Computed values

Within TASK, a near-interface V_Si at SiO2/4H-SiC(1-100) (site coordinated to 4 C in the 4H-SiC layer, at a distance of 1.9 Å from interface 1) (remark: one site in one model; the defect moves or rebonds away from this site; a broken-symmetry spin state; the same calculation in HSE06 missed its lab check) is found to have a thermodynamic transition level ε(0/-2) relative to the 4H-SiC valence band maximum of 1.78 eV.